First-principles data

crystal	method	remark	effective work function [eV]
largely disordered ZnZr/a-Al2O3, interfacial oxygen 4.5 nm⁻²	DFT-r2SCAN	a learned potential made the glass; this method failed its lab check	3.803
Hf3Ir/a-ZrO2	DFT-r2SCAN	a learned potential made the glass; this method failed a lab check: effective work function on HfO₂	3.650
IrNb/a-HfO2	DFT-r2SCAN	a learned potential made the glass; this method failed a lab check: effective work function on HfO₂	3.983
Co3V/a-ZrO2	DFT-r2SCAN	a learned potential made the glass; this method failed a lab check: effective work function on HfO₂	4.193
Zn on amorphous HfO2	DFT-r2SCAN	a learned potential made the glass; this method failed a lab check: effective work function on HfO₂	3.869
crystalline Au/a-Al2O3, interfacial oxygen 2 nm⁻²	DFT-r2SCAN	a learned potential made the glass; this method failed its lab check	5.960
crystalline W3Mo/a-HfO2	DFT-r2SCAN	a learned potential made the glass; this method failed its lab check	3.968
PtTa on amorphous HfO2	DFT-r2SCAN	a learned potential made the glass; this method failed a lab check: effective work function on HfO₂	4.027
crystalline MoAlC2 on amorphous Al2O3 with 7 O/nm² between them	DFT-r2SCAN	a learned potential made the glass; this method failed its lab check	4.665
V3Co/a-ZrO2	DFT-r2SCAN	a learned potential made the glass; this method failed a lab check: effective work function on HfO₂	3.963
crystalline Mo on amorphous Al2O3 with 4.5 O/nm² between them	DFT-r2SCAN	a learned potential made the glass; this method failed its lab check	4.705
FeTi/a-Al2O3	DFT-r2SCAN	a learned potential made the glass; this method failed a lab check: effective work function on HfO₂	3.539